First-principles data

At the DFT (r2SCAN) level, Mn<sub>6</sub>WO<sub>12</sub> [R-3, no. 148] shows a net magnetic moment of 0.00 μB/atom. According to DFT (r2SCAN), ordered Ta<sub>0.25</sub>Nb<sub>0.75</sub>N [P6<sub>3</sub>/mmc, no. 194] has a density of 10.06 g/cm³, an energy above competing phases of 50 meV/atom, a cohesive energy of 7.10 eV/atom and a states at Fermi level of 0.17 per eV per atom. At the DFT (r2SCAN) level, CaFe2As2 [I4/mmm] shows a density of 5.39 g/cm³, a cohesive energy of 4.01 eV/atom and a states at Fermi level of 0.109 per eV per atom. According to HSEsol, RbPaS<sub>3</sub> [Cmcm, no. 63] has a volume of 27.7 Å³/atom. According to DFT (r2SCAN), Au<sub>2</sub>InSn<sub>2</sub>Si<sub>3</sub> [P-3m1, no. 164] has a net magnetic moment of 0.00 μB/atom. According to DFT (r2SCAN), CsAu [F-43m] has a density of 4.08 g/cm³, an energy above competing phases of 204 meV/atom and a cohesive energy of 2.21 eV/atom. When CsAu (CsCl type, Pm-3m) is measured, the density is 7.065 g/cm³. According to r2SCAN+U, Fe<sub>9</sub>F<sub>31</sub> [P1, no. 1] has a bulk modulus of 35 GPa. According to DFT (r2SCAN), LiWSbO<sub>6</sub> [P312, no. 149] has a density of 6.15 g/cm³, an energy above competing phases of 153 meV/atom and a cohesive energy of 5.15 eV/atom. At the hybrid DFT (HSE06) level, AcMgAgBiAs [P3m1, no. 156] shows a calculated band gap of 0.88 eV. At the DFT (r2SCAN) level, MoCuSi2 [Cm] shows a calculated band gap of 0.00 eV. At the r2SCAN+DMFT at 600 K with a fixed double counting level, Co<sub>4</sub>RhPt<sub>3</sub> [Pmm2, no. 25] shows a magnetic ions' share of the states at the poorer edge of the gap by DMFT, taken as 0 if there is no gap or a wide band sets it of 0.00 %. According to PBEsol+DMFT at 600 K with a fixed double counting, CoPd<sub>5</sub>Si<sub>3</sub> [Amm2, no. 38] (double counting: fixed, bands: pbesol, kelvin: 600) has a magnetic ions' share of the states at the poorer edge of the gap by DMFT, taken as 0 if there is no gap or a wide band sets it of 0.00 %. According to DFT (r2SCAN), HfTa<sub>2</sub>Sn<sub>3</sub> [F222, no. 22] has a volume of 21.0 Å³/atom. At the DFT (r2SCAN) level, CaVO<sub>2</sub> [Fd-3m, no. 227] shows a largest atomic moment of 2.13 μB, a magnetisation of 0.00 T and a lead of parallel spins over the best other order of -202 meV per magnetic atom. At the DFT (r2SCAN) level, LaN [P6<sub>3</sub>/mmc, no. 194] shows a net magnetic moment of 0.00 μB/atom. According to DFT (r2SCAN), Sc<sub>4</sub>B<sub>3</sub>Bi [P3, no. 143] (remark: the magnetic order is undecided) has a largest atomic moment of 1.04 μB, a magnetisation of 0.23 T, a size of the spin polarisation at Fermi level of 25 % and a lead of parallel spins over the best other order of 0.0 meV per magnetic atom.